DFT results

hexagonal Mo2 N5 Ta1 W2 (P6̄m2) by PET-OMat-S (machine-learned potential) => Voigt–Reuss–Hill shear modulus 137.6 GPa, Young's modulus (Voigt–Reuss–Hill average) 364.8 GPa, elastic modulus C11 577.6 GPa, elastic modulus C12 202.5 GPa, elastic modulus C13 249.9 GPa, elastic modulus C33 578.2 GPa
monoclinic Pd1 Pt3 Si4 (Pm), substitutional Ga impurity at the Si site (Ga_Si) (site 3 of 4), 1 out of 16 by PBE => electronic density of states near the Fermi level (within about 0.4 eV) 0.246 states/eV per atom
rhombohedral Ba2 Hf7 O16 (R3̄), neutral vacancy on the O sublattice (V_O) (site 3 of 4), 25 atoms per supercell by PBEsol => average nearest-neighbor outward relaxation at the defect site -0.015 Å, greatest distance moved by any host atom 0.099 Å
trigonal GaP (gallium monophosphide) (P3m1), substitutional Pb impurity at the Ga site (Pb_Ga), 1 out of 18 by PBE (remark: doubtful) => total spin magnetic moment of the cell 0.500 μ_B, highest spin moment of any atom 0.042 μ_B
In4Ga4AsP7 (Pm) by LDA (remark: doubtful: it includes the strain energy of another functional's geometry) => ΔHf -0.28 eV atom⁻¹
orthorhombic Nb2 S3 Te1 (Pmn2₁), two-dimensional crystal, 3L by PBEsol (remark: doubtful) => E_vac − EF 5.83 eV
α-Ga₄GeO₈ (C2/m), neutral vacancy on the O sublattice (V_O) (next to 4 Ga), 26-atom supercell, referenced to the pure elements by LDA (remark: doubtful: it includes the strain energy of another functional's geometry) => formation energy 5.06 eV
orthorhombic Al1 Ga4 P5 (Imm2) by PBE => a-axis lattice constant 3.896 Å, cell length b 19.46 Å, c 5.501 Å, density 3.669 g cm⁻³, average nearest-neighbor distance 2.381 Å, minimum nearest-neighbour distance 2.379 Å
MgCdSe2 (R3m), (11-20) surface, 4.3 Å film by PBEsol => calculated direct gap Eg,dir 2.462 eV
tetragonal Ge1 O4 Si1 (I4₁md), (110) face, 6.5 Å thick film by r²SCAN => ionization potential (IP) 8.93 eV
tetragonal Al2 Ru1 (I4/mmm), (100) face, 9.5 Å thick film by PBE => surface formation energy 2.44 J/m^2
hexagonal graphite (carbon), two-dimensional crystal, thickness 1 layer by rVV10 => cleaving energy 0.43 J/m^2
tetragonal Ba2 Hf1 Nb1 O6 (P4/mmm), neutral vacancy on the Ba sublattice (V_Ba), 30-atom supercell, referenced to the pure elements by SevenNet-l3i5 (machine-learned potential) => formation energy 2.64 eV
Cd3CoSe2S2 (Amm2) by PBE => average bond length from Se to its 4 closest atoms 2.609 Å
WSSe (P3m1), P substituting for S (site 3 of 4), 1 in 12 by PET-OMat-S+D3(BJ) (machine-learned potential) => substitution energy E_sub 1.44 eV
SnSi2Ge3 (P3m1) by r²SCAN => a-axis lattice constant 4.052 Å, c 9.973 Å
nantokite (copper monochloride) by HSEsol => calculated direct gap Eg,dir 2.221 eV; vs experimental value: band gap 3.4 eV
orthorhombic Ge1 O8 Si1 Zr2 (Cmm2), neutral vacancy on the O sublattice (V_O) (site 2 of 4), 24 atoms per supercell by PBE => calculated largest energy gap near the Fermi level 1.842 eV, calculated HOMO-LUMO gap 1.842 eV
rock salt vanadium(IV) carbide (Fm3̄m) by RPBE+U => electronic density of states near the Fermi level (within about 0.4 eV) 0.540 states/eV per atom
tetragonal Ge1 N8 Si5 (I4̄), neutral vacancy on the Si sublattice (V_Si) (site 2 of 2), 56 atoms per supercell by r²SCAN => calculated largest energy gap near the Fermi level 3.119 eV, calculated HOMO-LUMO gap 1.015 eV
orthorhombic Nb1 Si4 Ti3 (Pmmm), neutral Nb-on-Ti antisite (Nb_Ti) (next to 8 Si and 4 Ti), 32-atom supercell, referenced to the pure elements by PET-OMAD-S (machine-learned potential) => formation energy 0.39 eV
Sc8AlInN10 (P-1) by PBE => average bond length from Al to its 6 closest atoms 2.177 Å
MoS₂ (moly disulfide), two-dimensional crystal, at an in-plane biaxial strain of +1.2% by HSE06 => calculated largest energy gap near the Fermi level 2.169 eV, calculated HOMO-LUMO gap 2.169 eV
HfSi (hafnium monosilicide), slab model of the (100) surface, ≈14 Å thick, Hf → Zr substitution at the outermost Hf sites by HSE06 => calculated energy band gap 0.00 eV